Computed values

With DFT (PBE), we obtain for MoNb5N6 (Cmmm) a calculated density of 8.391 g/cm^3, an average nearest-neighbor distance ⟨d$_{NN}$⟩ of 2.178 angstrom, a cell length a of 4.403 angstrom, a cell length b of 13.19 angstrom, a cell length c of 4.391 angstrom and a ⟨d⟩ from the Mo site to its 6 NNs of 2.202 angstrom.
With DFT (PBEsol), we obtain for thallium lead iodide (Pm$\bar{3}$m, cubic) (at 6 GPa) a hole effective mass m$_{h}$* harmonically averaged over directions of 0.034 m_e.
With DFT-LDA, we obtain for Ga$_{3}$AlP$_{3}$Sb (Pmm2, orthorhombic) a mean atomic volume of 21.6 Å^3/atom.
Calculations on Cs$_{4}$RhCuC$_{4}$ (P$\bar{3}$m1, trigonal) with PET-OMat-S (machine-learned potential) yield a mean atomic volume of 29.3 Å^3/atom.